Relaxed structures from a DFT study of Au on Ga's site at the Ga core of the 90° Shockley partial in GaAs (F-43m)

They can include metastable forms and reference structures, such as a clean host or a free molecule. Learned potentials proposed many of the starting structures, and made any amorphous part.

The defect in the dipole's cell (As288AuGa287, charge +1, net moment 1 μB), relaxed in r2SCAN:
576
Lattice="19.6274 -19.6999 0.0151 21.968 19.6999 -0.0305 0 0 16.0337" pbc="T T T"
As 20.44 -16.825 0.013
Ga 22.731 -15.995 0.017
As 15.68 -13.534 0.012
As 22.625 -13.539 0.011
Ga 18.002 -12.712 0.013
Ga 24.904 -12.677 0.006
As 10.979 -10.255 0.021
As 17.969 -10.251 0.008
As 24.878 -10.234 0.002
Ga 20.288 -9.436 0.006
As 20.323 -6.977 0.004
As 27.201 -6.988 0.001
Ga 22.64 -6.153 0.002
Ga 29.505 -6.2 0.02
Ga 8.617 -6.1 0.013
As 22.761 -3.692 -0.001
As 29.562 -3.743 0.012
As 8.543 -3.629 0.012
Ga 3.824 -2.864 0.015
Ga 18.182 -2.876 -0.002
Ga 25.081 -2.862 -0.007
As 18.508 -0.429 -0.002
Ga 1.125 0.418 0.022
As 35.446 2.825 0.004
As 21.13 2.87 -0.006
Ga 16.586 3.707 -0.005
Ga 23.466 3.711 -0.008
Ga 37.759 3.709 -0.011
As 30.599 6.104 0.03
As 16.675 6.153 0.003
As 23.578 6.166 -0.003
Ga 18.98 6.971 -0.003
Ga 25.911 6.981 0.001
Ga 32.937 6.956 0
As 12.134 9.409 -0.008
As 19.012 9.422 0.002
As 25.951 9.444 -0.002
Ga 14.43 10.204 0.027
Ga 21.313 10.257 -0.006
Ga 28.279 10.27 0.01
As 21.282 12.714 -0.009
As 28.263 12.74 -0.007
Ga 16.689 13.462 -0.009
Ga 23.587 13.542 -0.012
As 23.484 15.999 -0.021
Ga 18.852 16.797 -0.02
As 3.476 -0.413 0.082
Ga 8.094 0.441 0.053
Ga 13.891 0.594 0.145
Ga 30.584 3.619 0.085
As 14.405 12.642 0.069
Ga 31.873 -3.016 0.216
As 32.431 -0.627 0.725
Au 11.508 0.483 1.465
As 34.725 -0.618 1.742
As 12.217 -3.571 1.866
As 28.788 -0.475 1.947
Ga 24.319 0.428 1.929
As 16.986 -16.818 2.012
Ga 19.291 -15.986 2.016
As 19.171 -13.534 2.013
As 26.046 -13.504 1.994
Ga 14.471 -12.748 2.016
Ga 21.476 -12.715 2.012
As 14.466 -10.265 2.01
As 21.439 -10.26 2.007
As 28.306 -10.256 1.993
Ga 30.614 -9.507 2.004
Ga 9.814 -9.395 2.029
Ga 16.8 -9.437 2.014
Ga 23.74 -9.432 2.008
As 30.606 -7.08 2.009
As 16.839 -6.968 2.016
As 23.768 -6.98 2.005
As 9.825 -6.901 2.017
Ga 19.176 -6.157 2.009
Ga 26.072 -6.173 2.001
Ga 12.169 -6.059 1.952
As 5.046 -3.659 2.025
As 19.302 -3.695 2.011
As 26.165 -3.717 1.997
Ga 35.107 -3.037 2.008
Ga 21.639 -2.86 1.998
Ga 28.469 -2.932 2.012
Ga 14.639 -2.841 1.972
As 15.066 -0.402 2.042
As 21.961 -0.411 1.978
Ga 17.413 0.42 1.991
Ga 39.281 0.43 1.97
As 4.249 2.871 2.003
As 17.683 2.867 1.999
As 24.629 2.874 1.984
As 10.937 2.97 1.964
Ga 34.155 3.572 2.008
Ga 20.001 3.698 1.994
Ga 27.004 3.671 1.996
Ga 6.5 3.757 1.977
Ga 13.182 3.807 2.024
As 27.084 6.14 1.999
As 34.1 6.072 1.995
As 13.259 6.23 2.012
As 20.116 6.151 2.001
Ga 29.433 6.943 2.04
Ga 8.7 7.014 1.956
Ga 15.566 6.977 2.015
Ga 22.428 6.988 2
As 15.577 9.413 2.027
As 22.471 9.446 2
As 29.461 9.431 2.014
Ga 17.868 10.237 2.008
Ga 24.788 10.275 2
As 17.833 12.684 2.007
As 24.769 12.737 1.995
Ga 20.119 13.522 1.995
Ga 27.09 13.578 2
As 20.01 15.976 1.983
Ga 22.292 16.816 1.98
As 21.971 19.272 1.983
Ga 32.891 -6.303 2.116
Ga 7.371 -2.779 2.057
Ga 4.703 0.429 2.053
As 31.706 2.771 2.137
As 32.855 -3.872 2.24
As 7.12 -0.318 2.174
Ga 31.033 0.397 2.453
As 11.784 -0.344 3.828
Ga 11.16 -2.753 3.932
As 38.082 -0.431 3.912
Ga 27.642 0.406 3.9
Ga 35.697 0.414 3.879
As 20.444 -16.825 4.018
Ga 22.735 -15.995 4.023
As 15.677 -13.546 4.014
As 22.619 -13.545 4.016
Ga 17.999 -12.721 4.014
Ga 24.908 -12.719 4.013
As 10.98 -10.265 4.026
As 17.971 -10.262 4.012
As 24.864 -10.273 4.01
Ga 27.157 -9.475 4.001
Ga 13.304 -9.395 4.006
Ga 20.29 -9.442 4.01
As 20.327 -6.984 4.007
As 27.157 -7.042 4.006
As 13.322 -6.904 3.985
Ga 29.467 -6.333 4.012
Ga 22.639 -6.153 4.005
Ga 15.677 -6.114 4.014
Ga 8.673 -6.01 4.03
As 29.46 -3.918 4.001
As 36.24 -3.769 4.031
As 22.758 -3.698 3.999
As 15.767 -3.642 4.018
As 8.692 -3.499 4.037
Ga 3.797 -2.873 4.016
Ga 18.149 -2.854 4.007
Ga 25.072 -2.875 3.996
As 3.476 -0.416 4.003
As 18.465 -0.406 4.036
As 25.341 -0.421 3.968
Ga 1.148 0.422 3.987
Ga 20.834 0.423 3.997
As 28.144 2.829 4.023
As 14.292 2.893 3.993
As 21.136 2.871 3.994
As 35.417 2.856 3.995
As 7.57 2.998 4.011
Ga 16.588 3.698 4.013
Ga 23.475 3.703 3.99
Ga 37.756 3.697 3.977
Ga 9.838 3.836 3.974
As 16.681 6.147 4.017
As 23.588 6.164 3.998
As 9.835 6.261 3.966
Ga 32.939 6.941 4.008
Ga 12.13 7.024 4.014
Ga 18.982 6.967 4.007
Ga 25.921 6.987 4
As 12.128 9.449 4.013
As 19.012 9.417 4.007
As 25.967 9.457 4
Ga 14.439 10.195 4.04
Ga 21.31 10.254 4.005
Ga 28.299 10.299 4.01
As 21.277 12.709 3.999
As 28.306 12.784 4
Ga 16.69 13.481 4.019
Ga 23.579 13.536 3.995
As 23.466 15.99 3.985
Ga 18.855 16.817 3.979
Ga 14.061 0.445 4.103
Ga 30.568 3.611 4.132
As 30.594 6.097 4.072
As 14.424 12.623 4.079
Ga 31.669 -3.043 4.244
Ga 8.096 0.612 4.3
As 31.152 -0.639 4.771
Ga 10.299 0.622 5.438
As 28.847 -0.621 5.76
As 34.782 -0.481 5.928
Ga 39.259 0.418 5.925
As 10.931 2.951 5.943
As 16.961 -16.827 6.015
Ga 19.273 -15.998 6.019
As 19.161 -13.543 6.021
As 26.037 -13.5 6.033
Ga 14.509 -12.707 6.019
Ga 21.467 -12.724 6.021
As 21.43 -10.268 6.017
As 14.486 -10.24 6.005
As 28.303 -10.246 6.01
Ga 30.607 -9.479 6.034
Ga 9.816 -9.4 6.03
Ga 16.816 -9.427 6.012
Ga 23.73 -9.441 6.011
As 30.603 -7.05 6.04
As 16.853 -6.965 6.003
As 23.754 -6.992 6.012
As 9.828 -6.907 6.03
Ga 19.186 -6.153 6.008
Ga 26.058 -6.2 6.011
Ga 12.174 -6.063 6.01
As 26.125 -3.754 6.009
As 4.999 -3.701 6.016
As 19.311 -3.695 5.998
As 12.229 -3.57 6.009
Ga 28.425 -3.026 5.985
Ga 21.647 -2.862 6.002
Ga 35.082 -2.945 6.018
Ga 7.302 -2.814 6.021
As 21.962 -0.413 5.996
Ga 24.288 0.439 5.985
As 4.227 2.878 6.021
As 17.7 2.867 6.015
As 24.609 2.883 6.003
Ga 13.221 3.736 6
Ga 20.015 3.693 6.004
Ga 26.969 3.698 5.998
Ga 34.235 3.688 6.038
Ga 6.486 3.76 6.031
As 20.122 6.15 6.009
As 13.254 6.178 6.001
As 27.072 6.159 6.012
As 34.154 6.15 6.011
Ga 8.694 7.019 5.985
Ga 15.554 6.967 6.023
Ga 22.434 6.979 6.004
Ga 29.417 6.97 6.048
As 15.575 9.406 6.041
As 22.469 9.436 6.006
As 29.455 9.447 6.022
Ga 17.87 10.224 6.013
Ga 24.784 10.257 6.005
As 17.842 12.669 6.01
As 24.752 12.716 5.999
Ga 20.121 13.531 6.001
Ga 27.067 13.544 5.998
As 20.011 15.988 5.989
Ga 22.295 16.826 5.988
As 21.988 19.286 5.958
Ga 32.9 -6.29 6.093
Ga 14.64 -2.788 6.053
As 6.756 -0.402 6.091
Ga 4.474 0.417 6.055
Ga 17.342 0.422 6.072
As 32.869 -3.856 6.173
As 14.964 -0.34 6.208
As 31.907 2.823 6.152
Ga 32.553 0.442 6.459
As 10.161 -0.403 7.691
Ga 10.813 -2.79 7.916
As 25.492 -0.418 7.931
Ga 27.889 0.419 7.894
Ga 35.938 0.389 7.883
As 20.425 -16.827 8.029
Ga 22.712 -15.994 8.03
As 15.682 -13.536 8.027
As 22.617 -13.537 8.027
Ga 18.003 -12.713 8.028
Ga 24.896 -12.673 8.02
As 10.98 -10.257 8.038
As 17.97 -10.253 8.022
As 24.874 -10.23 8.019
Ga 13.315 -9.426 8.013
Ga 20.289 -9.435 8.022
Ga 27.175 -9.425 8.012
As 13.358 -6.953 7.988
As 20.324 -6.975 8.018
As 27.199 -6.981 8.019
Ga 29.504 -6.197 8.037
Ga 8.594 -6.125 8.033
Ga 15.705 -6.147 8.013
Ga 22.64 -6.15 8.017
As 36.233 -3.793 8.006
As 8.502 -3.667 8.033
As 15.835 -3.69 8.004
As 22.76 -3.689 8.011
As 29.562 -3.74 8.029
Ga 3.809 -2.868 8.032
Ga 18.193 -2.872 8.011
Ga 25.08 -2.861 8.007
As 18.548 -0.428 8.01
As 38.239 -0.435 7.967
Ga 1.105 0.415 8.037
Ga 20.861 0.424 7.996
As 35.447 2.824 8.021
As 7.622 2.887 8.009
As 21.141 2.873 8.012
As 28.178 2.858 7.981
As 14.366 3.009 8.015
Ga 23.471 3.71 8.009
Ga 37.76 3.707 8.005
Ga 9.861 3.791 7.955
Ga 16.646 3.761 8.017
As 30.598 6.104 8.047
As 9.833 6.22 7.978
As 16.712 6.192 8.024
As 23.58 6.164 8.014
Ga 12.131 6.992 8.001
Ga 19.006 6.997 8.015
Ga 25.91 6.977 8.018
Ga 32.937 6.954 8.016
As 12.132 9.419 8.008
As 19.025 9.441 8.02
As 25.946 9.437 8.015
Ga 14.429 10.21 8.045
Ga 21.322 10.267 8.011
Ga 28.271 10.258 8.027
As 21.282 12.721 8.008
As 28.246 12.722 8.011
Ga 16.691 13.466 8.008
Ga 23.585 13.543 8.005
As 23.474 15.997 7.996
Ga 18.855 16.8 7.997
As 3.445 -0.418 8.091
Ga 7.877 0.407 8.087
Ga 30.583 3.618 8.101
As 14.406 12.648 8.086
Ga 31.874 -3.015 8.233
Ga 13.891 0.628 8.261
As 32.433 -0.626 8.742
Ga 11.65 0.616 9.291
As 34.728 -0.617 9.759
As 12.247 -3.585 9.86
Ga 24.325 0.429 9.949
As 10.967 2.93 9.923
As 16.984 -16.818 10.032
Ga 19.288 -15.986 10.037
As 19.17 -13.534 10.032
As 26.036 -13.498 10.008
Ga 14.473 -12.752 10.032
Ga 21.474 -12.714 10.031
As 14.469 -10.271 10.023
As 21.438 -10.259 10.025
As 28.3 -10.245 10.01
Ga 30.611 -9.501 10.02
Ga 9.816 -9.396 10.046
Ga 16.803 -9.441 10.028
Ga 23.738 -9.429 10.026
As 30.605 -7.075 10.026
As 16.845 -6.973 10.029
As 23.766 -6.977 10.022
As 9.83 -6.905 10.03
Ga 19.18 -6.157 10.025
Ga 26.071 -6.17 10.021
Ga 12.18 -6.067 9.955
As 5.024 -3.675 10.044
As 19.31 -3.696 10.026
As 26.162 -3.713 10.014
Ga 35.109 -3.036 10.026
Ga 21.645 -2.858 10.015
Ga 28.467 -2.931 10.029
Ga 14.684 -2.815 9.983
As 28.784 -0.473 9.963
As 15.217 -0.402 10.045
As 21.971 -0.41 9.998
Ga 17.503 0.415 10.03
Ga 39.285 0.43 9.995
As 4.226 2.872 10.017
As 17.716 2.87 10.018
As 24.631 2.875 10.005
Ga 34.155 3.571 10.025
Ga 20.019 3.702 10.018
Ga 27.005 3.671 10.015
Ga 6.473 3.763 9.976
Ga 13.205 3.828 9.985
As 27.085 6.14 10.017
As 34.1 6.071 10.012
As 13.268 6.244 10.021
As 20.127 6.156 10.019
Ga 8.689 7.027 9.969
Ga 15.573 6.99 10.026
Ga 22.435 6.989 10.019
As 15.582 9.424 10.043
As 22.471 9.446 10.018
As 29.461 9.429 10.031
Ga 17.872 10.244 10.025
Ga 24.786 10.271 10.018
As 17.835 12.69 10.025
As 24.761 12.731 10.013
Ga 20.12 13.526 10.014
Ga 27.079 13.565 10.018
As 20.01 15.979 10.002
Ga 22.291 16.818 10.001
As 21.977 19.275 10.013
Ga 32.891 -6.301 10.133
Ga 7.342 -2.802 10.077
Ga 4.627 0.424 10.083
Ga 29.434 6.942 10.058
As 6.998 -0.351 10.213
As 31.705 2.771 10.154
As 32.856 -3.87 10.257
Ga 31.031 0.397 10.468
As 11.791 -0.387 11.577
Ga 11.191 -2.768 11.913
As 38.082 -0.431 11.934
Ga 27.642 0.407 11.92
Ga 35.697 0.414 11.898
Ga 9.832 3.823 11.931
As 20.443 -16.826 12.041
Ga 22.733 -15.995 12.044
As 15.676 -13.545 12.034
As 22.618 -13.545 12.036
Ga 17.999 -12.72 12.034
Ga 24.905 -12.717 12.029
As 10.981 -10.267 12.042
As 17.971 -10.261 12.031
As 24.862 -10.272 12.028
Ga 27.157 -9.475 12.022
Ga 13.307 -9.402 12.018
Ga 20.289 -9.442 12.029
As 20.327 -6.984 12.026
As 27.157 -7.042 12.026
As 13.331 -6.916 11.99
Ga 29.466 -6.333 12.03
Ga 22.639 -6.153 12.025
Ga 15.685 -6.124 12.028
Ga 8.676 -6.009 12.038
As 29.459 -3.918 12.018
As 36.24 -3.768 12.05
As 15.788 -3.657 12.026
As 22.757 -3.697 12.019
As 8.705 -3.499 12.04
Ga 3.795 -2.875 12.04
Ga 18.166 -2.858 12.026
Ga 25.072 -2.873 12.016
As 25.342 -0.42 11.991
Ga 1.148 0.421 12.03
Ga 14.061 0.405 12.015
Ga 20.869 0.422 12.035
As 28.145 2.829 12.042
As 14.282 2.873 11.968
As 21.144 2.873 12.022
As 35.417 2.856 12.014
As 7.557 3.007 12
Ga 16.576 3.69 12.01
Ga 23.479 3.705 12.014
Ga 37.756 3.697 11.998
As 16.679 6.141 12.026
As 9.838 6.248 11.96
As 23.591 6.166 12.018
Ga 32.939 6.94 12.025
Ga 12.129 7.027 12.016
Ga 18.979 6.964 12.02
Ga 25.923 6.989 12.019
As 19.011 9.415 12.024
As 12.127 9.451 12.027
As 25.968 9.458 12.018
Ga 21.309 10.253 12.022
Ga 28.3 10.3 12.026
As 21.276 12.708 12.018
As 28.309 12.784 12.015
Ga 16.69 13.482 12.037
Ga 23.578 13.535 12.015
As 23.465 15.989 12.006
Ga 18.855 16.817 11.999
As 3.477 -0.417 12.066
As 18.518 -0.413 12.075
Ga 30.567 3.611 12.15
As 30.594 6.097 12.09
Ga 14.438 10.196 12.055
As 14.423 12.624 12.097
Ga 31.668 -3.043 12.261
Ga 8.055 0.616 12.254
As 31.151 -0.639 12.787
Ga 10.325 0.637 13.169
As 28.848 -0.622 13.778
As 34.778 -0.482 13.944
Ga 39.256 0.419 13.949
As 10.91 2.932 13.907
Ga 13.186 3.73 13.948
As 16.963 -16.826 14.036
Ga 19.276 -15.997 14.042
As 19.161 -13.542 14.041
As 26.044 -13.499 14.048
Ga 14.508 -12.705 14.038
Ga 21.468 -12.724 14.041
As 21.43 -10.268 14.037
As 28.309 -10.26 14.027
As 14.484 -10.237 14.025
Ga 9.816 -9.399 14.046
Ga 16.815 -9.427 14.032
Ga 23.73 -9.443 14.03
As 16.852 -6.967 14.025
As 23.754 -6.993 14.03
As 9.831 -6.906 14.04
Ga 19.186 -6.155 14.029
Ga 26.058 -6.201 14.03
Ga 12.181 -6.082 14.012
As 26.125 -3.755 14.028
As 5.019 -3.691 14.033
As 19.312 -3.699 14.024
As 12.246 -3.599 13.991
Ga 28.424 -3.026 14.003
Ga 21.648 -2.864 14.025
Ga 35.08 -2.946 14.036
Ga 7.33 -2.809 14.029
As 21.974 -0.417 14.035
Ga 24.297 0.44 14.015
As 4.243 2.877 14.038
As 17.673 2.862 14.026
As 24.613 2.884 14.025
Ga 20.001 3.69 14.023
Ga 26.972 3.7 14.019
Ga 6.499 3.764 14.035
As 20.114 6.146 14.026
As 13.248 6.171 14.004
As 27.074 6.16 14.031
As 34.154 6.151 14.029
Ga 8.707 7.001 13.989
Ga 15.548 6.959 14.029
Ga 22.429 6.978 14.022
As 22.468 9.436 14.024
As 29.456 9.449 14.039
Ga 17.867 10.219 14.028
Ga 24.785 10.261 14.022
As 17.841 12.665 14.028
As 24.759 12.721 14.017
Ga 20.119 13.528 14.02
Ga 27.077 13.553 14.014
As 20.011 15.986 14.008
Ga 22.295 16.825 14.009
As 21.984 19.284 13.99
Ga 30.609 -9.483 14.05
As 30.603 -7.054 14.058
Ga 32.899 -6.291 14.111
Ga 14.643 -2.832 14.05
As 6.849 -0.388 14.141
As 14.928 -0.376 14.147
Ga 4.537 0.421 14.1
Ga 17.337 0.42 14.072
Ga 34.235 3.688 14.056
Ga 29.418 6.972 14.066
As 15.572 9.399 14.056
As 32.867 -3.858 14.19
As 31.907 2.823 14.169
Ga 32.551 0.442 14.476
As 10.456 -0.355 15.466
Ga 10.879 -2.776 15.903
Ga 27.895 0.419 15.914
Ga 35.932 0.389 15.9
Ga 13.312 -9.419 16.034
Ga 27.18 -9.435 16.027
As 13.35 -6.944 16.012
Ga 15.699 -6.148 16.033
As 36.23 -3.796 16.022
As 15.821 -3.689 16.029
As 25.5 -0.42 15.954
As 38.229 -0.438 15.984
Ga 20.839 0.423 16.018
As 7.633 2.888 16.022
As 28.181 2.857 15.999
As 14.244 2.992 16.023
Ga 9.87 3.76 15.955
As 9.847 6.202 15.994
Ga 12.139 6.979 16.015
